Computed values

Formula & Symmetry & Functional & Resistivity times mean free path along worst axis [×10⁻¹⁶ Ω m²] & Spin polarisation of current [%] \\
\hline
CeRh & Cmcm & r²SCAN & 14.5 & -15 \\